BaSrCl2F2 [P4mm] | r2SCAN | electron density-of-states effective mass 0.63 m_e | effective DOS Nc (T = 300 K) 1.3e+19 cm⁻³ | energy difference between the first and second conduction bands 0.77 eV | effective mass of holes 3.8 m_e | density of states effective mass of holes 3.9 m_e | Nv at 300 K 2e+20 cm⁻³
C18H12CrN3O2 [P-1] | r2SCAN+rVV10 | electron density-of-states effective mass 5.6 m_e | effective DOS Nc (T = 300 K) 3.3e+20 cm⁻³ | energy of the next same-spin conduction band above the lowest conduction band 0.02 eV | energy of the opposite-spin conduction band minimum above the CBM 0.04 eV | effective mass of holes 2.9 m_e | density of states effective mass of holes 3.7 m_e
MnTeCl6 [C2/m] | r2SCAN+U+rVV10 | electron density-of-states effective mass 3.4 m_e | effective DOS Nc (T = 300 K) 1.6e+20 cm⁻³ | energy of the next same-spin conduction band above the lowest conduction band 0.08 eV | effective mass of holes 2.7 m_e | density of states effective mass of holes 7.8 m_e | Nv at 300 K 5.4e+20 cm⁻³
Ba5Al3F19 [I4/m] | r2SCAN | electron density-of-states effective mass 0.64 m_e | effective DOS Nc (T = 300 K) 1.3e+19 cm⁻³ | energy difference between the first and second conduction bands 0.31 eV | effective mass of holes 44 m_e | density of states effective mass of holes 29 m_e | Nv at 300 K 4e+21 cm⁻³